DFT results

According to HSE03, the (110) facet of orthorhombic cesium palladium sulfide (Cs₂PdS₂) in Cmc2₁ (film 10.6 angstroms in thickness) has a VBM depth below vacuum of 2.24 eV.